Calculations on gaseous SeCl2 (name: selenium dichloride) with binary-encounter-Bethe (BEB) theory on Hartree-Fock orbitals with an ωB97M-V threshold (remark: this method missed its lab check) yield a peak total electron-impact ionization cross section of 10.1 Å².

Calculations on gaseous ZnEt2(OH2) (name: aquadiethylzinc) with binary-encounter-Bethe (BEB) theory on Hartree-Fock orbitals with an ωB97M-V threshold (remark: this method missed its lab check) yield a peak total electron-impact ionization cross section of 16.7 Å².